Task: estimate the ωB97X-D3(BJ) result for gaseous AsH(NMe2)⁺ (singlet, cation of: (dimethylamido)hydridoarsenic).
Answer: As Hirshfeld charge 0.58 e, q_Hirshfeld(terminal H on central As) 0.04 e and Hirshfeld charge on the NMe2 ligand 0.38 e

Task: estimate the ωB97X-D3(BJ) result for gaseous AsFCl (name: chlorofluoroarsenic).
Answer: As Hirshfeld charge 0.33 e, F Hirshfeld charge -0.20 e, Cl Hirshfeld charge -0.12 e, As Hirshfeld spin population 0.82, F Hirshfeld spin population 0.07 and Cl Hirshfeld spin population 0.10